At the HISS level, a regular Al atom (as a self-trapping site) near the interface of amorphous Al2O3 on amorphous InGa3Zn2O8 (1.8 Å into the amorphous Al2O3 from interface 1, at a site bonded to 4 O, Fermi level at the VBM of amorphous InGa3Zn2O8) (remark: one site in one model; not checked against measurements) shows a formation energy from the neutral site as built, charge 0 of 0.00 eV.

According to DFT-HSE06, a regular Si atom (as a self-trapping site) near the interface of SiO2 on Si3N4 (5.4 Å into the amorphous Si3N4 from interface 1, at a site bonded to 4 N, Fermi level at the VBM of amorphous Si3N4) (remark: one site in one model; the carrier is trapped on other atoms nearby; not checked against measurements) has a formation energy from the neutral site as built, charge -1 of 3.32 eV.